{"compound": "single Mo adatom on Cu(100) with Ge in a quarter of its top layer", "method": "r²SCAN+rVV10", "remark": "this method missed its lab check on metal adatoms; the added element's arrangement is assumed; one such structure, met by chance", "adsorption energy relative to the gas-phase atom after incorporation into or restructuring of the surface [eV]": -4.064}